Calculated properties

Calculations on orthorhombic Hf3Co4Ge2Si2 (Immm, no. 71) with DFT (PBEsol) yield a formation energy of -0.80 eV atom⁻¹. With HSE06 hybrid DFT, we obtain for the point defect Fe_Ru in cubic La5Ru3Al2 (I213, no. 199) (1-in-12 replacement) a net spin magnetization integrated over the cell of 2 μ_B and a highest spin moment of any atom of 2.712 μ_B.